Calculated properties

| formula | space group | system | functional | remark | result |
|---|---|---|---|---|---|
| CaN2Cl2 | C2/m | +2.4% biaxial strain in the (001) plane, other dimensions held | G0W0+BSE | doubtful: the result may have an error that comes from the set-up or the analysis | lowest direct exciton binding energy 3.870 eV |
| V5Pd | Cmmm | - | optB86b-vdW | - | electronic DOS in a window of about ±0.2 eV centered on the Fermi energy 0.928 states/eV per atom |